First-principles data

r2SCAN meta-GGA predicts that OsY3O7 (C222_1) has a binding energy per atom relative to free atoms (SOC included) of 6.69 eV atom⁻¹.

r2SCAN+rVV10 gives PtHF6 (C2/m) a binding energy per atom relative to free atoms (SOC included) of 3.10 eV atom⁻¹.

r2SCAN meta-GGA predicts that IrRhCaO6 (P-31c) has a binding energy per atom relative to free atoms (SOC included) of 4.82 eV atom⁻¹.

r2SCAN+rVV10 predicts that C8H8O4W (Aea2) has a binding energy per atom relative to free atoms (SOC included) of 5.06 eV atom⁻¹.

r2SCAN meta-GGA predicts that orthorhombic HfCaO3 has a binding energy per atom relative to free atoms (SOC included) of 6.98 eV atom⁻¹.

r2SCAN meta-GGA gives W3Lu2O12 (Pbcn) a binding energy per atom relative to free atoms (SOC included) of 6.66 eV atom⁻¹.

r2SCAN+rVV10 gives C3H13Cl2N3OPt (P-1) a binding energy per atom relative to free atoms (SOC included) of 3.87 eV atom⁻¹.

r2SCAN+rVV10 predicts that C14H18Cl2N2Pt (P2_1/c) has a binding energy per atom relative to free atoms (SOC included) of 4.70 eV atom⁻¹.

r2SCAN meta-GGA gives Ru2NbTaLi2Si2 (P-4m2) a binding energy per atom relative to free atoms (SOC included) of 5.37 eV atom⁻¹.

r2SCAN+rVV10 gives PtCuCl4 (C2/c) a binding energy per atom relative to free atoms (SOC included) of 3.11 eV atom⁻¹.

r2SCAN meta-GGA predicts that W2ZnMgN4 (P-3m1) has a binding energy per atom relative to free atoms (SOC included) of 5.37 eV atom⁻¹.

In the lab, HfO2 (monoclinic, P21/c) shows a cohesive energy of 7.81 eV per atom (atomization enthalpy at 298 K, thermochemical cycle). r2SCAN meta-GGA predicts that HfO2 (Pmn2_1) has a binding energy per atom relative to free atoms (SOC included) of 7.66 eV atom⁻¹.

r2SCAN+rVV10 predicts that C14H15F6IrO (P-1) has a binding energy per atom relative to free atoms (SOC included) of 4.73 eV atom⁻¹.

r2SCAN meta-GGA predicts that Ni2W(CN)8 (I4/mcm) has a binding energy per atom relative to free atoms (SOC included) of 5.76 eV atom⁻¹.

r2SCAN meta-GGA predicts that CuPtWO6 (Pc) has a binding energy per atom relative to free atoms (SOC included) of 5.09 eV atom⁻¹.

r2SCAN meta-GGA predicts that TaAlCa2O6 (I4/m) has a binding energy per atom relative to free atoms (SOC included) of 6.58 eV atom⁻¹.